Calculated properties

Ca5F22Zr3 (space group P2_12_12, No. 18) by DFT-r2SCAN => density 4.06 g/cc, energy relative to the most stable decomposition products -9 meV per atom, cohesive energy per atom 5.74 eV atom⁻¹
PtSe (space group P4_2/m, No. 84), (1 2 1) surface by r2SCAN+rVV10 => valence band maximum below the vacuum level 5.58 eV